First-principles data

Crystal; Space group; Case; Method; Result
NbVS6; Pm; -; r2SCAN+rVV10; bulk modulus K 45 GPa
Mn3CoP3; P4/nmm; -; r2SCAN+rVV10; cell volume per atom 13.4 Å3/atom
GaSnSb (11-22) surface; P63/mmc; -; r2SCAN+rVV10; work function Φ 4.62 eV
SnSe7; I4/mmm; -; r2SCAN+rVV10; formation enthalpy 0.08 eV per atom
MgB12H9; P-3m1; -; r2SCANh; total magnetic moment per atom 0.00 μ_B/atom
Mn3VO4; Cmmm; start: HSE06; spin-polarised G₀W₀@HSE06 (with PBEsol+U's spin-orbit coupling added); "HSE06+G0W0 band gap with spin-orbit coupling 2.43 eV; conduction-band-edge exchange splitting ΔE_ex (G₀W₀/HSE06 + SOC) 0.00 eV; offset of the lowest unoccupied d level above the conduction band edge from HSE06-based G₀W₀ including spin-orbit coupling 1.82 eV"
Co2MnO5(OH); P1; -; DFT-r2SCAN; "G-modulus 37 GPa; modulus of elasticity in tension 96 GPa"
YScO2(O2); Cm; -; DFT-r2SCAN; total magnetic moment per atom 0.00 μ_B/atom
YFe2GeC; Cmcm; -; DFT-r2SCAN; "G-modulus 77 GPa; modulus of elasticity in tension 194 GPa"
CoNbF6; R-3; -; r2SCAN+U+rVV10; bulk modulus K 31 GPa
LaCuO3; R-3c; start: r²SCAN; DFT (r2SCAN); energy gap E_g of the r²SCAN calculation used as input to G₀W₀ 0.59 eV
TaOs2; I41/amd; -; DFT-r2SCAN; bulk modulus K 330 GPa